Calculated properties

r2SCAN+rVV10 run on tetragonal (P42/nmc) HfO2 co-doped with 9.38 at.% Y and 9.38 at.% V (cation basis), stress-free, one quasi-random Hf26Y3V3O64 cell (remark: this method missed its lab check; the tetragonal cell is distorted, and is tetragonal only on average; the cell is held, and may deform if free) finished: εr^S (static, mean) = 37.6, lowest principal clamped static permittivity ε^S = 23.4, intermediate principal static dielectric constant at constant strain = 39.6, highest principal component of the static clamped-strain permittivity = 49.7
HSE06 run on bilayer of a-ZrO2 on top of a-Al2O3, O atom (bonded to 2 Zr at 1.94 to 1.96 Å with an angle of 164°; 2.5 Å from the defect's centre; 3.3 Å into the amorphous ZrO2 from the interface) at an O vacancy (charge +1; spin moment 1 μB; 5.7 Å into the amorphous ZrO2 from the interface) in a stack (remark: one small model of the interface) finished: net charge on O from ground-state IAO population analysis = -0.73 e